Simulation summary

Task: estimate the r2SCAN meta-GGA result for Ge on P's site in zinc-blende InP (F-43m) (charge -1).
Answer: distance between Ge and its 4 nearest In neighbours 2.57 angstrom and radial force constant kr between Ge and each of its 4 nearest In neighbours 7.2 eV/Å²